DFT results

## C15 HfZn₂, (100) surface plane, a half-occupied layer of Hf termination above 2 Zn
DFT-r2SCAN results
average surface stress (fxx + fyy)/2 (positive in tension): 1.5 N/m

## LiMg₂InSe₄ [Pmn2₁, #31]
r2SCAN+rVV10 results
E_f: -1.2 eV/atom

## Mg₂NbN₃ [C2/c, #15], Pr-for-Mg substitution
DFT-HSE06 results
remark: further charges may be stable; 4f levels left out
(0/+) charge transition level above the VBM: 2.07 eV
donor ionization energy (0/+): 0.23 eV

## Al₇BN₈ [Cm, #8], Zr-for-Al substitution, Wyckoff site 4b, x = 0.34, y = 0.24, z = 0.17, growth conditions minimizing the defect formation energy
r2SCAN with HSE06 band edges results
formation energy in the +1 charge state with the Fermi level at the valence band maximum: -1.11 eV
formation energy in the 0 charge state with the Fermi level at the valence band maximum: 2.65 eV
formation energy in the -1 charge state with the Fermi level at the valence band maximum: 6.95 eV
formation energy in the -2 charge state with the Fermi level at the valence band maximum: 12.14 eV
formation energy in the -3 charge state with the Fermi level at the valence band maximum: 17.34 eV

## chalcopyrite CuInS2 [I-42d], (101) surface, ending in S over In, from the bulk band edges
DFT-HSE06 results
E_vac − E_VBM: 5.9 eV
lab value: CuInS2 (I-42d): ionisation energy = 5.05 eV

## FeNi3 [C2/m], (001) surface, ending in Ni over Ni and Fe
DFT-r2SCAN results
vacuum work function: 4.5 eV

## ordered ZnTe₀.₁₂₅Se₀.₈₇₅ [F4̄3m, #216]
DFT-r2SCAN results
E_f: -0.8 eV/atom

## K₂Zr(BO₃)₂ [R3̄m, #166], O vacancy
r2SCAN with HSE06 band edges results
0–0 transition energy for hole capture starting from charge state +1: 2.76 eV
lattice relaxation energy for hole capture by the +1 charge state: 2.13 eV
mean phonon energy ħω for hole capture at q = +1: 82 meV
lower bound on the Huang–Rhys factor S for hole capture in charge state +1: 25.9
classical hole capture barrier from the configuration coordinate diagram (initial charge +1): 0.05 eV

## Cd₀.₀₅₇Pb₀.₉₄₃Te [Fm3̄m, #225], random solid solution
r2SCAN+rVV10 results
cell volume per atom: 34 A^3/atom

## Ba₃(BO₃)P [P6₃/mmc, #194], K-for-Ba substitution, Wyckoff position 4f (1/3, 2/3, 0.6)
r2SCAN with HSE06 band edges results
remark: further charges may be stable
acceptor ionization energy (-/0): 0.24 eV
(-/0) charge transition level below the CBM: 2.03 eV

## Y₃ZrO₆ [R3̄, #148]
DFT-r2SCAN results
Zr–O nearest-neighbor distance: 2.09 Å
Y–O nearest-neighbor distance: 2.23 Å

## rocksalt BaSe, Se diffusion via vacancies, ion charge: -2, path: the easiest
HSE06 on a learned potential's paths results
migration barrier: 1.50 eV